Task: estimate the vdW-DF2 result for PbPd6Bi in Cmmm (Cmmm order).
Answer: density of states within about 0.4 eV of the Fermi level 0.450 states/eV per atom

Q: What does PBEsol give for Sc2Rh4PbAl in P4/mmm?
A: The volume is 15.7 Å³ per atom.